## Ti3ZrO8 (P-42m)
DFT (r2SCAN) results
lowest zone-center optical phonon frequency (negative if imaginary): -173.5 cm^-1
ε_∞ (isotropic average): 6.492
directionally averaged long-wavelength refractive index: 2.548
linear birefringence (e-ray index minus o-ray index): -0.321

## monoclinic benzene (C₆H₆), at 1.5 GPa
DFT (LDA) results
lowest zone-center optical phonon frequency (negative if imaginary): 60.65 cm^-1

## C₂H₆Zn (P2₁/c), at 8 GPa
PET-OMat-S+D3(BJ) (machine-learned potential) results
lowest zone-center optical phonon frequency (negative if imaginary): 77.84 cm^-1

## Mn₆In₂N (P4/mmm)
PET-OMat-S (machine-learned potential) results
lowest zone-center optical phonon frequency (negative if imaginary): 105.5 cm^-1